{"formula": "amorphous GeS2", "case": "reaction Ge-S + H2S → Ge-SH + H-S of one molecule with one Ge-S bond, at one 2.14 Å bond picked for a low transition state, with the attacked Ge bonded to 3 S, and the leaving S to 2 Ge at an angle of 100° to the bond", "xc": "r2SCAN+rVV10", "remark": "this method missed its lab check on reaction energies; a learned potential made the glass; the attacked bond doesn't fully break", "ΔG_r (T = 25 °C, p_i = 1 bar for every gas) [eV]": -0.38, "ΔG_r (T = 400 °C, p_i = 1 bar for every gas) [eV]": 0.23, "ΔG_r (T = 900 °C, p_i = 1 bar for every gas) [eV]": 0.99}
{"formula": "non-crystalline InGaZnO4", "case": "reaction Zn-O + H2S → Zn-SH + H-O of one molecule with one Zn-O bond, at one 2.06 Å bond picked as typical, with the attacked Zn bonded to 5 O, and the leaving O to 1 Ga, 1 Zn and 2 In at angles of 95°, 104° and 125° to the bond", "xc": "r2SCAN+rVV10", "remark": "this method missed its lab check on reaction energies; a learned potential made the glass; other bonds change too; the search is unsure in glasses with a metal; the molecule falls apart with no barrier; includes a lasting rearrangement of the glass", "ΔG_r (T = 25 °C, p_i = 1 bar for every gas) [eV]": 2.26, "ΔG_r (T = 400 °C, p_i = 1 bar for every gas) [eV]": 2.91, "ΔG_r (T = 900 °C, p_i = 1 bar for every gas) [eV]": 3.74}
{"formula": "non-crystalline LaAlO3", "case": "reaction La-O + H2 → La-H + H-O of one molecule with one La-O bond, a single bond of length 2.4 Å selected for low TS energy, target La bound to 7 O, departing O bound to 1 Al plus 2 La at 102° and 125° from the bond", "xc": "r2SCAN+rVV10", "remark": "this method missed its lab check on reaction energies; a learned potential made the glass; other bonds change too; the search is unsure in glasses with a metal", "ΔG_r (T = 25 °C, p_i = 1 bar for every gas) [eV]": 0.53, "ΔG_r (T = 400 °C, p_i = 1 bar for every gas) [eV]": 1.04, "ΔG_r (T = 900 °C, p_i = 1 bar for every gas) [eV]": 1.72}
{"formula": "silicon-rich hydrogenated amorphous silicon nitride (SiN:H) with 13% H (modelled as Si52N56H16)", "case": "reaction Si-Si + H2 → Si-H + H-Si of one molecule with one Si-Si bond, at one 2.37 Å bond picked as typical, with the attacked Si bonded to 2 N and 2 Si, and the leaving Si to 1 H, 2 N and 1 Si at angles of 100°, 114° and 119° to the bond", "xc": "r2SCAN+rVV10", "remark": "this method missed its lab check on reaction energies; the glass is a bond-switching model", "ΔG_r (T = 25 °C, p_i = 1 bar for every gas) [eV]": 1.26, "ΔG_r (T = 400 °C, p_i = 1 bar for every gas) [eV]": 1.77, "ΔG_r (T = 900 °C, p_i = 1 bar for every gas) [eV]": 2.45}
{"formula": "non-crystalline CaMgSi2O6", "case": "reaction Mg-O + HF → Mg-F + H-O of one molecule with one Mg-O bond, one representative site: d(Mg–O) = 2.14 Å, attacked Mg neighbors 4 O, leaving O neighbors 1 Si + 3 Mg, ∠Mg–O–X = 88°, 116°, 133° from this bond", "xc": "r2SCAN+rVV10", "remark": "this method missed its lab check on reaction energies; a learned potential made the glass; other bonds change too; the search is unsure in glasses with a metal; the molecule falls apart with no barrier", "ΔG_r (T = 25 °C, p_i = 1 bar for every gas) [eV]": -0.37, "ΔG_r (T = 400 °C, p_i = 1 bar for every gas) [eV]": 0.22, "ΔG_r (T = 900 °C, p_i = 1 bar for every gas) [eV]": 0.98}
{"formula": "a-SiC:H (42 at.% H, Si40C44H60)", "case": "reaction Si-H + HBr → Si-Br + H2 of one molecule with one Si-H bond, r(Si–H) = 1.5 Å, one bond selected for low E_TS, attacked Si CN = 1 (H) + 3 (C), leaving H CN = 1 (Si)", "xc": "r2SCAN+rVV10", "remark": "this method missed its lab check on reaction energies; the glass is a bond-switching model", "reaction free energy (25 °C, 1 bar of each gas, by-product in the gas phase) [eV]": -0.56, "reaction free energy (400 °C, 1 bar of each gas, by-product in the gas phase) [eV]": -0.47, "reaction free energy (900 °C, 1 bar of each gas, by-product in the gas phase) [eV]": -0.37}
{"formula": "non-crystalline Nb2O5", "case": "reaction Nb-O + HBr → Nb-Br + H-O of one molecule with one Nb-O bond, for one 2.09 Å Nb–O bond chosen for its low-energy transition state, attacked Nb coordinated by 5 O, leaving O by 2 Nb, Nb–O–Nb angle 127°", "xc": "r2SCAN+rVV10", "remark": "this method missed its lab check on reaction energies; a learned potential made the glass; other bonds change too; the search is unsure in glasses with a metal; the molecule falls apart with no barrier; the attacked bond doesn't fully break", "ΔG_r (T = 25 °C, p_i = 1 bar for every gas) [eV]": -0.52, "ΔG_r (T = 400 °C, p_i = 1 bar for every gas) [eV]": 0.06, "ΔG_r (T = 900 °C, p_i = 1 bar for every gas) [eV]": 0.81}
{"formula": "amorphous SiOCN with 11% H (modelled as Si40O40N18C10H14)", "case": "reaction Si-C + H2S → Si-SH + H-C of one molecule with one Si-C bond, at one 1.86 Å bond picked as typical, with the attacked Si bonded to 2 O, 1 N and 1 C, and the leaving C to 2 H and 2 Si at angles of 109°, 110° and 112° to the bond", "xc": "r2SCAN+rVV10", "remark": "this method missed its lab check on reaction energies; the glass is a bond-switching model", "ΔG_r (T = 25 °C, p_i = 1 bar for every gas) [eV]": 0.70, "ΔG_r (T = 400 °C, p_i = 1 bar for every gas) [eV]": 1.32, "ΔG_r (T = 900 °C, p_i = 1 bar for every gas) [eV]": 2.10}
{"formula": "amorphous Sc2O3", "case": "reaction Sc-O + HF → Sc-F + H-O of one molecule with one Sc-O bond, at one 2.06 Å bond picked for a low transition state, with the attacked Sc bonded to 6 O, and the leaving O to 4 Sc at angles of 98°, 103° and 145° to the bond", "xc": "r2SCAN+rVV10", "remark": "this method missed its lab check on reaction energies; a learned potential made the glass; other bonds change too; the search is unsure in glasses with a metal; the molecule falls apart with no barrier; the attacked bond doesn't fully break", "ΔG_r (T = 25 °C, p_i = 1 bar for every gas) [eV]": -1.29, "ΔG_r (T = 400 °C, p_i = 1 bar for every gas) [eV]": -0.74, "ΔG_r (T = 900 °C, p_i = 1 bar for every gas) [eV]": -0.03}
{"formula": "non-crystalline Si4O5N2", "case": "reaction Si-N + HCl → Si-Cl + H-N of one molecule with one Si-N bond, one scissile bond (1.84 Å) chosen for a low-lying product state, attacked Si centre bound to 3 O and 1 N, leaving-group N bound to 3 Si at 110° and 142° to the scissile bond", "xc": "r2SCAN+rVV10", "remark": "this method missed its lab check on reaction energies; a learned potential made the glass", "ΔG_r (T = 25 °C, p_i = 1 bar for every gas) [eV]": -1.02, "ΔG_r (T = 400 °C, p_i = 1 bar for every gas) [eV]": -0.41, "ΔG_r (T = 900 °C, p_i = 1 bar for every gas) [eV]": 0.38}
{"formula": "B- and P-doped silica glass with B:P:Si = 3:2:14 (simulated as Si28B6P4O75)", "case": "reaction P-O + HCl → P-Cl + H-O of one molecule with one P-O bond, one site chosen for a low-lying TS, bond length 1.56 Å, attacked P neighbors: 4 O, leaving O neighbors: 1 P + 1 Si, P–O–Si angle: 134°", "xc": "r2SCAN+rVV10", "remark": "this method missed its lab check on reaction energies; the glass is a bond-switching model", "ΔG_r (T = 25 °C, p_i = 1 bar for every gas) [eV]": 1.21, "ΔG_r (T = 400 °C, p_i = 1 bar for every gas) [eV]": 1.79, "ΔG_r (T = 900 °C, p_i = 1 bar for every gas) [eV]": 2.52}
{"formula": "a-SiO2 (1 OH per 6 Si, Si36O75H6 supercell)", "case": "reaction Si-OH + H2S → Si-SH + H2O of one molecule with one Si-OH bond, for one reaction site picked to give a low-energy transition state, where O joining 1 H and 1 Si at 125° is displaced from Si bonded to 4 O, breaking a 1.61 Å bond", "xc": "r2SCAN+rVV10", "remark": "this method missed its lab check on reaction energies; the glass is a bond-switching model", "reaction free energy (25 °C, 1 bar of each gas, by-product in the gas phase) [eV]": 0.91, "reaction free energy (400 °C, 1 bar of each gas, by-product in the gas phase) [eV]": 0.92, "reaction free energy (900 °C, 1 bar of each gas, by-product in the gas phase) [eV]": 0.93}
{"formula": "amorphous Ta3N5", "case": "reaction Ta-N + H2 → Ta-H + H-N of one molecule with one Ta-N bond, at one 2.15 Å bond picked as typical, with the attacked Ta bonded to 6 N, and the leaving N to 4 Ta at angles of 77°, 103° and 163° to the bond", "xc": "r2SCAN+rVV10", "remark": "this method missed its lab check on reaction energies; a learned potential made the glass; the search is unsure in glasses with a metal; the attacked bond doesn't fully break", "ΔG_r (T = 25 °C, p_i = 1 bar for every gas) [eV]": 1.25, "ΔG_r (T = 400 °C, p_i = 1 bar for every gas) [eV]": 1.77, "ΔG_r (T = 900 °C, p_i = 1 bar for every gas) [eV]": 2.48}
{"formula": "porous organosilicate glass (SiCOH) with two methyl groups to three Si (modelled as Si27C18O45H54)", "case": "reaction Si-O + CH3OH → Si-OCH3 + H-O of one molecule with one Si-O bond, at one 1.61 Å bond picked as typical, with the attacked Si bonded to 4 O, and the leaving O to 2 Si at an angle of 143° to the bond", "xc": "r2SCAN+rVV10", "remark": "this method missed its lab check on reaction energies; the glass is a bond-switching model", "ΔG_r (T = 25 °C, p_i = 1 bar for every gas) [eV]": 0.63, "ΔG_r (T = 400 °C, p_i = 1 bar for every gas) [eV]": 1.26, "ΔG_r (T = 900 °C, p_i = 1 bar for every gas) [eV]": 2.04}
{"formula": "non-crystalline Al2SiO5", "case": "reaction Al-O + HBr → Al-Br + H-O of one molecule with one Al-O bond, a single bond of length 2.09 Å selected for low TS energy, target Al bound to 5 O, departing O bound to 1 Si plus 2 Al at 92° and 132° from the bond", "xc": "r2SCAN+rVV10", "remark": "this method missed its lab check on reaction energies; a learned potential made the glass; the search is unsure in glasses with a metal", "ΔG_r (T = 25 °C, p_i = 1 bar for every gas) [eV]": 0.30, "ΔG_r (T = 400 °C, p_i = 1 bar for every gas) [eV]": 0.90, "ΔG_r (T = 900 °C, p_i = 1 bar for every gas) [eV]": 1.68}
{"formula": "non-crystalline ZrSiO4", "case": "reaction Si-O + H2 → Si-H + H-O of one molecule with one Si-O bond, one site chosen for a low-lying TS, bond length 1.61 Å, attacked Si neighbors: 4 O, leaving O neighbors: 1 Si + 1 Zr, Si–O–Zr angle: 126°", "xc": "r2SCAN+rVV10", "remark": "this method missed its lab check on reaction energies; a learned potential made the glass; the search is unsure in glasses with a metal; the attacked bond doesn't fully break", "ΔG_r (T = 25 °C, p_i = 1 bar for every gas) [eV]": 1.44, "ΔG_r (T = 400 °C, p_i = 1 bar for every gas) [eV]": 1.91, "ΔG_r (T = 900 °C, p_i = 1 bar for every gas) [eV]": 2.54}
{"formula": "non-crystalline GeO2", "case": "reaction Ge-O + CH3OH → Ge-OCH3 + H-O of one molecule with one Ge-O bond, representative scissile bond of 1.74 Å, attacked Ge center 4-fold coordinated by O, departing O 2-fold by Ge with a bond angle of 126°", "xc": "r2SCAN+rVV10", "remark": "this method missed its lab check on reaction energies; a learned potential made the glass", "ΔG_r (T = 25 °C, p_i = 1 bar for every gas) [eV]": 0.97, "ΔG_r (T = 400 °C, p_i = 1 bar for every gas) [eV]": 1.70, "ΔG_r (T = 900 °C, p_i = 1 bar for every gas) [eV]": 2.61}
{"formula": "Si36F8O68 model of FSG (SiOF) containing 7 atom % F", "case": "reaction Si-O + HBr → Si-Br + H-O of one molecule with one Si-O bond, at one 1.59 Å bond picked as typical, with the attacked Si bonded to 1 F and 3 O, and the leaving O to 2 Si at an angle of 153° to the bond", "xc": "r2SCAN+rVV10", "remark": "this method missed its lab check on reaction energies; the glass is a bond-switching model; the attacked bond doesn't fully break", "ΔG_r (T = 25 °C, p_i = 1 bar for every gas) [eV]": 1.75, "ΔG_r (T = 400 °C, p_i = 1 bar for every gas) [eV]": 2.33, "ΔG_r (T = 900 °C, p_i = 1 bar for every gas) [eV]": 3.07}
{"formula": "amorphous silicon oxycarbide with 9% C and no H (modelled as Si42C10O64)", "case": "reaction Si-C + HBr → Si-Br + H-C of one molecule with one Si-C bond, at one 1.97 Å bond picked for a low product, with the attacked Si bonded to 3 O and 1 C, and the leaving C to 4 Si at angles of 100°, 110° and 111° to the bond", "xc": "r2SCAN+rVV10", "remark": "this method missed its lab check on reaction energies; the glass is a bond-switching model", "ΔG_r (T = 25 °C, p_i = 1 bar for every gas) [eV]": -1.70, "ΔG_r (T = 400 °C, p_i = 1 bar for every gas) [eV]": -1.10, "ΔG_r (T = 900 °C, p_i = 1 bar for every gas) [eV]": -0.31}
{"formula": "non-crystalline SrTiO3", "case": "reaction Ti-O + HF → Ti-F + H-O of one molecule with one Ti-O bond, one typical scissile bond of 1.78 Å, first coordination shell of the attacked Ti: 4 O, of the leaving O: 1 Ti, 3 Sr at 99°, 108° and 133° from the bond", "xc": "r2SCAN+rVV10", "remark": "this method missed its lab check on reaction energies; a learned potential made the glass; other bonds change too; the search is unsure in glasses with a metal; the molecule splits at another bond first; the attacked bond doesn't fully break", "ΔG_r (T = 25 °C, p_i = 1 bar for every gas) [eV]": -0.94, "ΔG_r (T = 400 °C, p_i = 1 bar for every gas) [eV]": -0.35, "ΔG_r (T = 900 °C, p_i = 1 bar for every gas) [eV]": 0.42}
{"formula": "non-crystalline As2Se3", "case": "reaction Se-Se + H2O → Se-OH + H-Se of one molecule with one Se-Se bond, at one 2.46 Å bond picked for a low transition state, with the attacked Se bonded to 1 As and 1 Se, and the leaving Se to 1 As and 1 Se at an angle of 80° to the bond", "xc": "r2SCAN+rVV10", "remark": "this method missed its lab check on reaction energies; a learned potential made the glass", "ΔG_r (T = 25 °C, p_i = 1 bar for every gas) [eV]": 1.43, "ΔG_r (T = 400 °C, p_i = 1 bar for every gas) [eV]": 1.98, "ΔG_r (T = 900 °C, p_i = 1 bar for every gas) [eV]": 2.66}
{"formula": "non-crystalline GeSe2", "case": "reaction Ge-Se + HF → Ge-F + H-Se of one molecule with one Ge-Se bond, representative scissile bond of 2.41 Å, attacked Ge center 4-fold coordinated by Se, departing Se 2-fold by Ge with a bond angle of 103°", "xc": "r2SCAN+rVV10", "remark": "this method missed its lab check on reaction energies; a learned potential made the glass; includes a lasting rearrangement of the glass", "ΔG_r (T = 25 °C, p_i = 1 bar for every gas) [eV]": 0.78, "ΔG_r (T = 400 °C, p_i = 1 bar for every gas) [eV]": 1.31, "ΔG_r (T = 900 °C, p_i = 1 bar for every gas) [eV]": 1.99}
{"formula": "organosilicate glass (SiCOH) with CH3/Si = 1 (Si22C22O33H66 model)", "case": "reaction Si-CH3 + CH3OH → Si-OCH3 + CH4 of one molecule with one Si-CH3 bond, at one 1.85 Å Si–C linkage selected for a low-energy saddle point, target Si bonded to 2 O and 2 C, leaving C to 3 H and 1 Si, with Si–C–X angles of 111°, 111° and 112°", "xc": "r2SCAN+rVV10", "remark": "this method missed its lab check on reaction energies; the glass is a bond-switching model", "reaction free energy (25 °C, 1 bar of each gas, by-product in the gas phase) [eV]": -1.22, "reaction free energy (400 °C, 1 bar of each gas, by-product in the gas phase) [eV]": -1.13, "reaction free energy (900 °C, 1 bar of each gas, by-product in the gas phase) [eV]": -1.01}
{"formula": "hydrogenated amorphous silicon, with 10% H (modelled as H12Si108)", "case": "reaction Si-Si + H2S → Si-SH + H-Si of one molecule with one Si-Si bond, at one 2.36 Å bond picked as typical, with the attacked Si bonded to 4 Si, and the leaving Si to 4 Si at angles of 88°, 102° and 111° to the bond", "xc": "r2SCAN+rVV10", "remark": "this method missed its lab check on reaction energies; a learned potential made the glass; other bonds change too; some cells of the glass have a lower form", "ΔG_r (T = 25 °C, p_i = 1 bar for every gas) [eV]": 2.37, "ΔG_r (T = 400 °C, p_i = 1 bar for every gas) [eV]": 3.00, "ΔG_r (T = 900 °C, p_i = 1 bar for every gas) [eV]": 3.79}